First-principles data

Q: What does SOGGA give for the (101̄0) facet of Cs₂SrMnBr₆ (space group P3̄m1) (13.3 Å thin film) (remark: doubtful: it includes the strain energy of another functional's geometry)?
A: The γ_surf is 0.07 J m-2.

Q: What does OFR2 give for a neutral Al vacancy (site 2 of 3) in YGaAl6N8 (space group P-42m) (32-atom cell)?
A: The net spin magnetization integrated over the cell is 3 Bohr magnetons and the highest spin moment of any atom is 0.465 Bohr magnetons.

Q: What does hybrid DFT (HSE06) give for CoNi₅In₂ (space group I4/mmm)?
A: The theoretical bandgap is 0.00 eV.

Q: What does DFT (LDA) give for Cd substituting for Mn (Cd_Mn) in L21 MnCo₂Si (x_Cd = 25%)?
A: The density of states within about 0.4 eV of the Fermi energy is 0.555 states/eV per atom, the spin polarization ratio near the Fermi energy is 24.90 %, the net spin magnetization integrated over the cell is 15 Bohr magnetons and the highest spin moment of any atom is 2.670 Bohr magnetons.

Task: estimate the hybrid DFT (HSE06) result for As substituting for Ge (As_Ge) in Mg₂YCu₂Ge₂ (space group R3̄m) (1 in every 14 substituted) (remark: doubtful: it includes the strain energy of another functional's geometry).
Answer: substitution energy -0.06 eV

Q: What does sX-LDA give for the (10-10) surface of ZnSnF6 (space group R-3) (7.6 Å film)?
A: The CBM depth below vacuum is 6.43 eV.

Q: What does HISS+SOC give for TiRhCuSn (space group F4̄3m)?
A: The theoretical Eg^dir is 1.582 eV.

Task: estimate the DFT (r2SCAN) result for a neutral P vacancy (site 3 of 3) in Ga7P3Sb4 (space group Cm) (42-atom cell, from the pure elements) (remark: doubtful).
Answer: formation energy 2.35 eV

Q: What does MACE-MPA-0 (machine-learned potential) give for Zn₄AlIn₃N₄O₄ (space group P1)?
A: The K0 is 110 GPa.

Task: estimate the DFT-PBEsol result for FrAg₂CuTeS (space group Cm).
Answer: CBM effective mass 0.47 mₑ

Q: What does HISS give for the (110) facet of AuZn₄Ga (space group P4/mmm) (7.3 Å thin film) (remark: doubtful)?
A: The E_vac − EF is 4.51 eV.

Task: estimate the DFT-PBEsol result for the neutral Cu vacancy (V_Cu) (site 5 of 5) in CoAgCu₅ (space group I4mm) (cell size N_atoms = 35).
Answer: density of states within about 0.4 eV of the Fermi energy 0.569 states/eV per atom, spin polarization ratio near the Fermi energy -49.72 %, net spin magnetization integrated over the cell 8.56 Bohr magnetons and highest spin moment of any atom 1.698 Bohr magnetons

Q: What does DFT-PBEsol give for Zr₃NbN₄ (space group R3̄m)?
A: The density of states within about 0.2 eV of the Fermi energy is 0.365 states/eV per atom.

Task: estimate the WC result for CaMgS₂ (space group Cmcm).
Answer: theoretical Eg^dir 2.928 eV

Task: estimate the DFT-PBEsol result for Sr₄Zn₃Ge (space group Pmm2).
Answer: density of states within about 0.4 eV of the Fermi energy 0.775 states/eV per atom

Q: What does r²SCAN+rVV10 give for the neutral Ni vacancy (V_Ni) in NbFeNiGa (space group I4̄m2) (cell size N_atoms = 32)?
A: The density of states within about 0.4 eV of the Fermi energy is 0.556 states/eV per atom.